Computed values

r²SCAN run on V_O–2H complex near the interface of a-Al₂O₃ on a-InGaZn₄O₇, 2.2 Å into the amorphous InGaZn4O7 from interface 1 (remark: one site in one model; shallow levels aren't counted; the passivant doesn't stay bonded at the defect; includes a wider rearrangement of the stack) finished: thermodynamically stable charge state with EF at the valence band maximum of amorphous InGaZn₄O₇ = 4 e, stable charge state at the CBM of amorphous InGaZn₄O₇ = 2 e
TASK run on an O vacancy with added H near the interface of amorphous HfO2 on amorphous InGaZn4O7, 1.0 Å into the amorphous HfO2 from interface 1 (remark: one site in one model; shallow levels aren't counted; the passivant doesn't stay bonded at the defect; includes a wider rearrangement of the stack; its depth differs with its charge) finished: thermodynamically stable charge state with EF at the valence band maximum of amorphous InGaZn₄O₇ = 3 e, stable charge state at the CBM of amorphous InGaZn₄O₇ = 1 e